Calculated properties

diamond (carbon), substitutional lithium atom (Li(C)), charge -2, spin 1/2, about C3v symmetry, nucleus: C with 4 C at 1.49 to 1.55 Å, 1.49 Å from the atom with the most spin, mean of 3 alike; HSE06 hybrid DFT; principal ¹³C hyperfine coupling constant of smallest magnitude -11.9 MHz; middle principal component of the carbon-13 HFC tensor (ordered by magnitude) -15.7 MHz; ¹³C hyperfine principal value A_zz (largest in magnitude) -16.4 MHz; part of the ¹³C hyperfine constant a_iso due to core-electron spin polarization 1.54 MHz
3C-SiC in F-43m, B on Si's site next to a vacancy of Si, 3C polytype, charge -1, spin 1, about Cs symmetry, nucleus: C with 1 B at 1.79 Å and 3 Si at 1.88 Å, 6.25 Å from the atom with the most spin; HSE06 hybrid DFT (remark: the ground state is unsure; may be spin-contaminated); principal ¹³C hyperfine coupling constant of smallest magnitude -15.6 MHz; middle principal component of the carbon-13 HFC tensor (ordered by magnitude) -15.7 MHz; ¹³C hyperfine principal value A_zz (largest in magnitude) -20.3 MHz; part of the ¹³C hyperfine constant a_iso due to core-electron spin polarization 1.43 MHz